Calculated properties

When the ligand transfer O* + Hacac → O-H* + acac*, which hands acac to a top Al atom (originally bonded to 3 O) on α-Al₂O₃ (0001), clean surface (1.37 nm² cell) is calculated with HSE06-D3(BJ)//r2SCAN+rVV10 (remark: not checked against measurements), the adsorption energy before reaction (negative if bound) is -2.15 eV and the reaction energy (from the separated reactants to the product) is -3.12 eV.
When the reaction NH3(g) + CH3* → NH2* + CH4(g) (exchange with a surface group; the molecule's H atom bonds to the surface group's C atom, and the rest of the molecule stays on the surface) at a surface Ga atom on −3.0% in-plane-strained GaN(10-10) with no spectator adsorbates (a neighbouring N bears H, 1.24 nm² cell) is calculated with ωB97M-V//r2SCAN+rVV10 (remark: not checked against measurements), the adsorption energy before reaction (negative if bound) is -1.74 eV, the reaction energy (from the separated reactants to the separated products) is -0.73 eV, the reaction energy (from the separated reactants to the adsorbed products, before desorption) is -1.03 eV and the desorption energy of the gaseous product is 0.30 eV.
When the reaction O-Ru(C5H5)* + H2 → O-RuH* + CpH (co-reactant's ligand exchange; following O-H* + RuCp2 → O-Ru(C5H5)* + CpH; the grafted Ru is bonded to one O and one OH of the surface) on α-cristobalite SiO₂(101) with 4.9 Q3 silanols (single Si-OH) per nm² (1.63 nm² cell) is calculated with ωB97M-V//r2SCAN+rVV10 (remark: not checked against measurements), the adsorption energy before reaction (negative if bound) is -0.39 eV, the reaction energy (from the separated reactants to the separated products) is 2.83 eV, the reaction energy (from the separated reactants to the separated products, at the best site found) is 2.56 eV, the reaction energy (from the separated reactants to the adsorbed products, before desorption) is 0.36 eV and the desorption energy of the gaseous product is 2.47 eV.
We ran HSE06-D3(BJ)//r2SCAN+rVV10 on the reaction Al(CH3)3(g) → Al(CH3)2* + CH3* (dissociative adsorption; Al(CH3)2 goes to the As atom and CH3 to the Ga atom) at a threefold atom at the trench's edge and the dimer atom that it bears (bare Ga and bare As) on clean β2(2×4)-reconstructed GaAs(001) (2.55 nm² cell) (remark: not checked against measurements) and found that its adsorption energy before reaction (negative if bound) is -1.35 eV and its reaction energy (from the separated reactants to the product) is -1.41 eV.